First-principles data

formula  symmetry  system  theory  remark  result
4H-SiC  -  Al–O defect pair (Al(Si)–O(i)), 4H polytype, +1 charge state, Si site with 4 C neighbors at 1.88–1.89 Å and C site with 4 Si neighbors at 1.88–1.90 Å  DFT (r2SCAN)  such values missed their lab check  Si 2p binding-energy shift from the defect-free crystal in the initial-state approximation (average of 2 atoms 3.0 Å from the defect center) 0.46 eV; C 1s binding-energy shift from the defect-free crystal in the initial-state approximation (average of 2 atoms 3.3 Å from the defect center) 0.62 eV; Si 2p binding-energy shift from the defect-free crystal in the initial-state approximation (average of 2 atoms 3.6 Å from the defect center) 0.16 eV; C 1s binding-energy shift from the defect-free crystal in the initial-state approximation (average of 2 atoms 3.7 Å from the defect center) 0.58 eV; Si 2p initial-state CLS (binding-energy scale, perfect-crystal reference) of one atom at a distance of 3.8 Å from the defect centre 0.42 eV; C 1s binding-energy shift from the defect-free crystal in the initial-state approximation (average of 2 atoms 4.3 Å from the defect center) 0.68 eV
diamond cubic Si  Fd-3m  Pt–Sb defect pair (Pt(Si)–Sb(Si)), net charge +1 e  DFT (r2SCAN)  such values missed their lab check; one k-point can split like atoms by about 0.3 eV; the frozen core may make Si's shifts 10 to 20% too large  Si 2p binding-energy shift from the defect-free crystal in the initial-state approximation (average of 2 atoms 3.0 Å from the defect center) 0.63 eV; Si 2p binding-energy shift from the defect-free crystal in the initial-state approximation (average of 2 atoms 3.1 Å from the defect center) 0.53 eV; Si 2p initial-state CLS (binding-energy scale, perfect-crystal reference) of one atom at a distance of 3.2 Å from the defect centre 0.17 eV; Si 2p initial-state CLS (binding-energy scale, perfect-crystal reference) of one atom at a distance of 3.3 Å from the defect centre 0.42 eV; initial-state ΔEB(Si 2p) w.r.t. perfect crystal (avg. of 4 atoms at r = 4.0 Å from defect center, lower-valued of 2 site types at this r) 0.30 eV; initial-state Si 2p core-level binding energy shift relative to the pristine crystal, averaged over 2 atoms at 4.0 Å from the defect center (higher value of 2 inequivalent site types at that distance) 0.34 eV